Computed values

Task: estimate the r²SCAN result for MgInGa in F-43m.
Answer: plasma energy ħω_p 4.60 eV, v_F,rms 9.62 ×10⁵ m/s and product of resistivity and mean free path 23.5 ×10⁻¹⁶ Ω m²

Q: What does r²SCAN give for TiMo2S4 in C2/m?
A: The plasma energy ħω_p is 1.01 eV, the v_F,rms is 1.79 ×10⁵ m/s, the product of resistivity and mean free path is 92.8 ×10⁻¹⁶ Ω m², the ħω_p,min is 0.60 eV, the max. plasma freq. is 1.28 eV and the resistivity scaling figure of merit ρλ for the best axis is 61.5 ×10⁻¹⁶ Ω m².

Q: What does r²SCAN give for BaPd2H4 in I41/a?
A: The plasma energy ħω_p is 2.42 eV, the v_F,rms is 3.65 ×10⁵ m/s, the product of resistivity and mean free path is 32.9 ×10⁻¹⁶ Ω m², the ħω_p,min is 2.17 eV, the max. plasma freq. is 2.53 eV and the resistivity scaling figure of merit ρλ for the best axis is 30.8 ×10⁻¹⁶ Ω m².

Q: What does r²SCAN give for TiAuZn in P-62m?
A: The plasma energy ħω_p is 2.59 eV, the v_F,rms is 3.54 ×10⁵ m/s, the product of resistivity and mean free path is 28.8 ×10⁻¹⁶ Ω m², the ħω_p,min is 1.39 eV, the max. plasma freq. is 4.03 eV and the resistivity scaling figure of merit ρλ for the best axis is 12.8 ×10⁻¹⁶ Ω m².

Task: estimate the r²SCAN result for ScMg14Zn in P4/mmm.
Answer: plasma energy ħω_p 4.06 eV, v_F,rms 5.74 ×10⁵ m/s, product of resistivity and mean free path 18.6 ×10⁻¹⁶ Ω m², ħω_p,min 3.81 eV, max. plasma freq. 4.52 eV and resistivity scaling figure of merit ρλ for the best axis 15.3 ×10⁻¹⁶ Ω m²

Task: estimate the r²SCAN result for La2ZnScSe5 in Cmc21.
Answer: plasma energy ħω_p 2.13 eV, v_F,rms 4.38 ×10⁵ m/s, product of resistivity and mean free path 49.6 ×10⁻¹⁶ Ω m², ħω_p,min 0.64 eV, max. plasma freq. 2.89 eV and resistivity scaling figure of merit ρλ for the best axis 28.0 ×10⁻¹⁶ Ω m²

Q: What does r2SCAN+rVV10 give for TlRhNpSe3 in Cmcm?
A: The plasma energy ħω_p is 2.08 eV, the v_F,rms is 2.91 ×10⁵ m/s, the product of resistivity and mean free path is 36.9 ×10⁻¹⁶ Ω m², the ħω_p,min is 1.31 eV, the max. plasma freq. is 3.08 eV and the resistivity scaling figure of merit ρλ for the best axis is 18.6 ×10⁻¹⁶ Ω m².

Task: estimate the r²SCAN result for MnRuRhZn in F-43m.
Answer: plasma energy ħω_p 3.18 eV, v_F,rms 3.02 ×10⁵ m/s and product of resistivity and mean free path 15.5 ×10⁻¹⁶ Ω m²

Q: What does r²SCAN give for Sc5InAl4 in P4/mmm?
A: The plasma energy ħω_p is 2.91 eV, the v_F,rms is 3.92 ×10⁵ m/s, the product of resistivity and mean free path is 25.2 ×10⁻¹⁶ Ω m², the ħω_p,min is 2.16 eV, the max. plasma freq. is 3.23 eV and the resistivity scaling figure of merit ρλ for the best axis is 21.4 ×10⁻¹⁶ Ω m².

Task: estimate the r²SCAN result for TiSnAs in P4/nmm.
Answer: plasma energy ħω_p 5.30 eV, v_F,rms 6.19 ×10⁵ m/s, product of resistivity and mean free path 12.2 ×10⁻¹⁶ Ω m², ħω_p,min 3.74 eV, max. plasma freq. 5.93 eV and resistivity scaling figure of merit ρλ for the best axis 9.95 ×10⁻¹⁶ Ω m²

Q: What does r²SCAN give for Ba2In3Al5 in P-4m2?
A: The plasma energy ħω_p is 3.52 eV, the v_F,rms is 7.36 ×10⁵ m/s, the product of resistivity and mean free path is 31.5 ×10⁻¹⁶ Ω m², the ħω_p,min is 1.51 eV, the max. plasma freq. is 4.18 eV and the resistivity scaling figure of merit ρλ for the best axis is 22.9 ×10⁻¹⁶ Ω m².

Q: What does r²SCAN give for YAg3Zn2 in P63/mmc?
A: The plasma energy ħω_p is 5.69 eV, the v_F,rms is 7.34 ×10⁵ m/s, the product of resistivity and mean free path is 11.7 ×10⁻¹⁶ Ω m², the ħω_p,min is 5.64 eV, the max. plasma freq. is 5.79 eV and the resistivity scaling figure of merit ρλ for the best axis is 11.3 ×10⁻¹⁶ Ω m².

Task: estimate the r2SCAN+U result for Ni3Fe2V(PO4)6 in R3.
Answer: plasma energy ħω_p 0.50 eV, v_F,rms 0.75 ×10⁵ m/s, product of resistivity and mean free path 160 ×10⁻¹⁶ Ω m², ħω_p,min 0.32 eV, max. plasma freq. 0.57 eV and resistivity scaling figure of merit ρλ for the best axis 129 ×10⁻¹⁶ Ω m²

Task: estimate the r²SCAN result for Mg2Pt9Sn in P4/mmm.
Answer: plasma energy ħω_p 4.24 eV, v_F,rms 3.80 ×10⁵ m/s, product of resistivity and mean free path 11.3 ×10⁻¹⁶ Ω m², ħω_p,min 3.32 eV, max. plasma freq. 4.63 eV and resistivity scaling figure of merit ρλ for the best axis 9.40 ×10⁻¹⁶ Ω m²

Task: estimate the r²SCAN result for Zr9Mo4S in P63/mmc.
Answer: plasma energy ħω_p 2.00 eV, v_F,rms 1.89 ×10⁵ m/s, product of resistivity and mean free path 25.5 ×10⁻¹⁶ Ω m², ħω_p,min 1.74 eV, max. plasma freq. 2.44 eV and resistivity scaling figure of merit ρλ for the best axis 17.4 ×10⁻¹⁶ Ω m²

Task: estimate the r²SCAN result for Sc3AsP2 in P-3m1.
Answer: plasma energy ħω_p 2.72 eV, v_F,rms 7.16 ×10⁵ m/s, product of resistivity and mean free path 48.4 ×10⁻¹⁶ Ω m², ħω_p,min 2.71 eV, max. plasma freq. 2.72 eV and resistivity scaling figure of merit ρλ for the best axis 48.2 ×10⁻¹⁶ Ω m²